Simulation summary

ZrPd9Sb2 [P4/mmm], neutral point defect V_Pd (site 3 of 4), simulation box of 24 atoms
functional: PBEsol
density of states within about 0.4 eV of the Fermi level: 0.482 states/eV per atom

cubic Laves phase TiCo2
functional: vdW-DF2
density of states within about 0.4 eV of the Fermi level: 1.478 states/eV per atom
spin polarisation near the Fermi level: -24.40 %
largest spin moment on one atom: 0.696 μB

Mg2Pt3Ga2 [R-3m], neutral C interstitial, 28-atom cell
functional: mBEEF
density of states within about 0.4 eV of the Fermi level: 0.289 states/eV per atom

YCu6O8Cl [Fm-3m]
functional: HSE06
density of states within about 0.4 eV of the Fermi level: 0.364 states/eV per atom

ScHCl [R-3m], point defect Bi_Sc, 1 of 8 replaced
functional: HSE06+D3(BJ)
density of states within about 0.4 eV of the Fermi level: 0.059 states/eV per atom

ZrSn3S7Te [P3m1], neutral point defect Te_Sn (site 3 of 3), simulation box of 36 atoms
functional: r2SCAN-L
density of states within about 0.4 eV of the Fermi level: 0.193 states/eV per atom

Mn3Pt [Pm-3m], point defect Re_Mn, 1 of 24 replaced
functional: PBEsol
remark: doubtful
density of states within about 0.4 eV of the Fermi level: 0.780 states/eV per atom
spin polarisation near the Fermi level: -13.37 %
largest spin moment on one atom: 2.778 μB

La2RhIn8 [P4/mmm]
functional: PBEsol
remark: doubtful: the average over energy may be far from the value at the Fermi level itself, and can even change the other way
density of states within about 0.4 eV of the Fermi level: 0.420 states/eV per atom

FeIrPt6 [C2/m]
functional: r²SCAN
density of states within about 0.4 eV of the Fermi level: 0.767 states/eV per atom
spin polarisation near the Fermi level: 3.15 %
largest spin moment on one atom: 3.565 μB

CaLa3Se4 [Cmmm], point defect I_Se (next to 2 Ca and 4 La), 1 of 16 replaced
functional: r²SCAN
density of states within about 0.4 eV of the Fermi level: 0.531 states/eV per atom

2H-TaS2 [P63/mmc]
functional: vdW-DF3-opt1
density of states within about 0.4 eV of the Fermi level: 0.655 states/eV per atom

orthorhombic LaTiO3 [Pnma], H substituting for O (4-fold site), 1 in 24
functional: PBEsol
density of states within about 0.4 eV of the Fermi level: 0.451 states/eV per atom